DFT results

Within PBEsol, the neutral point defect Va(Pd) in Zr6PdIn in Pm-3 (32-atom supercell, elemental reference states) is found to have a formation enthalpy of 4.0 eV.
Within r²SCAN+SOC, a neutral Ca vacancy in CaLaCuTe3 in Cmcm (36-atom cell, from the pure elements) (remark: doubtful: it includes the strain energy of another functional's geometry) is found to have a formation enthalpy of 4.4 eV.
A neutral Al interstitial in CaPd4Al6 in P-6m2 (33-atom cell, from the pure elements) was studied in AM05 (remark: doubtful: it includes the strain energy of another functional's geometry), where its formation enthalpy equals 1.1 eV.
Within SevenNet-l3i5 (machine-learned potential), the neutral point defect Pd(Mg) in Mg2PdGa8 in P4/mmm (33-atom supercell, elemental reference states) is found to have a formation enthalpy of -1.0 eV.
A neutral Pd-on-In antisite (next to 12 Pd) in Pd7In3 in C2/m (30-atom cell, Pd-rich) was studied in MS1 (remark: doubtful: it includes the strain energy of another functional's geometry), where its formation enthalpy equals 0.2 eV.
Within r2SCAN, the neutral point defect Mg(Zn) in MgZnSSe in P63mc (32-atom supercell, elemental reference states) is found to have a formation enthalpy of -1.2 eV.
Within PET-OMAD-S (machine-learned potential), the neutral point defect Va(Al) in Ga3AlN2As2 in Pm (32-atom supercell, elemental reference states) is found to have a formation enthalpy of 1.6 eV.
Within HSE06, the neutral point defect Va(N) (site 4 of 7) in Sc4In2AlN7 in Imm2 (28-atom supercell, elemental reference states) (remark: doubtful: it includes the strain energy of another functional's geometry) is found to have a formation enthalpy of 3.4 eV.
Within mBEEF, the neutral point defect Va(Ti) (next to 3 C and 3 O) in Ti4C3O in R-3m (32-atom supercell, elemental reference states) (remark: doubtful: it includes the strain energy of another functional's geometry) is found to have a formation enthalpy of 3.2 eV.
Within r2SCAN, the neutral point defect Cu(Ni) in NiCu2In in P4/mmm (32-atom supercell, elemental reference states) is found to have a formation enthalpy of 0.2 eV.
The neutral point defect Sb(i) in HfZrSbAs in P-3m1 (32-atom supercell, elemental reference states) was studied in r²SCAN+SOC (remark: doubtful: it includes the strain energy of another functional's geometry), where its formation enthalpy equals 4.9 eV.
A neutral Ca vacancy in Ra2CaPtO6 in Fm-3m (40-atom cell, from the pure elements) was studied in PBEsol, where its formation enthalpy equals 7.7 eV.